Computed values

GGA-PBEsol gives the band of the antisymmetric N-H stretch of weakly hydrogen-bonded NH2 bonded to Al (3 modes per cell) at the reacting site before the step N-H* + Hf(NEtMe)4 → N-Hf(NEtMe)3* + HNEtMe on AlN(101̄0) with 1 ML NH₂ atop surface Al and 1 ML H atop surface N (one per site) (0.9 nm² supercell) (remark: not checked against measurements; rough, from few k-points) an integrated IR absorption intensity per cell, summed over both in-plane polarisations of 72 km/mol. r2SCAN+rVV10 predicts that the band of the antisymmetric stretch of H bonded to two Si (one mode per cell) at the reacting site after the step SiH3* → SiH* + H2(g) (at two bonded surface atoms (Si-SiH3 and Si-H)) on otherwise H-covered Si(110) (1.3 nm² cell) (remark: not checked against measurements; this method's intensities are noisy on Si and Ge, and weak ones by twofold or more; the product may have lower forms) has an out-of-plane IR intensity per cell of 57 km/mol.